Computed values

Q: What does r²SCAN give for the layered hexagonal polymorph of Zn₀.₆₇Mg₀.₃₃O (kept unbuckled) with lithium on 4.17% of the metal sites and 2.08% of the oxygen sites vacant for charge balance (no applied stress, one SQS realization with cell contents Zn₃₀Mg₁₆Li₂O₄₇) (remark: not checked against measurements)?
A: The energy above the wurtzite phase is 36.1 meV per formula unit.